Calculated properties

r²SCAN gives tetragonal AgPt2Hf in P4/mmm, #123 a mean Bader charge (Hf) of 1.96 e, a mean Bader charge (Pt) of -1.00 e and a mean Bader charge (Ag) of 0.04 e.
r²SCAN gives ZrMo2O8 in Pmn21 a mean Bader charge (Zr) of 2.78 e, a mean Bader charge (Mo) of 2.78 e and a mean Bader charge (O) of -1.04 e.
r²SCAN predicts that orthorhombic FeWB3 in Cmcm, #63 has a mean Bader charge (W) of 1.17 e, a mean Bader charge (Fe) of 0.50 e and a mean Bader charge (B) of -0.56 e.
r²SCAN predicts that monoclinic FeCrB in C2/m, #12 has a mean Bader charge (Cr) of 0.77 e, a mean Bader charge (Fe) of 0.12 e and a mean Bader charge (B) of -0.88 e.
r²SCAN gives orthorhombic VCr2S4 in Pbam, #55 a mean Bader charge (Cr) of 1.34 e, a mean Bader charge (V) of 1.44 e and a mean Bader charge (S) of -1.03 e.
r2SCAN+rVV10 predicts that monoclinic C4H12Br4CuN2 in C2/c, #15 has a mean Bader charge (N) of -1.10 e, a mean Bader charge (H) of 0.22 e, a mean Bader charge (Cu) of 0.81 e, a mean Bader charge (C) of 0.27 e and a mean Bader charge (Br) of -0.59 e.
r2SCAN+rVV10 predicts that monoclinic TiK2Te2S in C2/c, #15 has a mean Bader charge (K) of 0.81 e, a mean Bader charge (Ti) of 1.61 e, a mean Bader charge (Te) of -1.05 e and a mean Bader charge (S) of -1.13 e.
r²SCAN predicts that hexagonal AlMn6ScGe5 in P-6m2, #187 has a mean Bader charge (Sc) of 1.56 e, a mean Bader charge (Mn) of 0.13 e, a mean Bader charge (Al) of 1.02 e and a mean Bader charge (Ge) of -0.68 e.
r²SCAN predicts that SrRh6SbAs3 in P-6m2 has a mean Bader charge (Sr) of 1.37 e, a mean Bader charge (Rh) of -0.27 e, a mean Bader charge (Sb) of 0.65 e and a mean Bader charge (As) of -0.13 e.
r²SCAN gives monoclinic YHoO2Te in P2_1/m, #11 a mean Bader charge (Ho) of 2.08 e, a mean Bader charge (Y) of 2.13 e, a mean Bader charge (O) of -1.43 e and a mean Bader charge (Te) of -1.36 e.
r2SCAN+rVV10 predicts that tetragonal CsBr4Cl in I4_1/amd, #141 has a mean Bader charge (Cs) of 0.88 e, a mean Bader charge (Br) of -0.13 e and a mean Bader charge (Cl) of -0.38 e.
r2SCAN+U predicts that T′-CuEu2O4 has a mean Bader charge (Eu) of 2.05 e, a mean Bader charge (Cu) of 1.06 e and a mean Bader charge (O) of -1.29 e.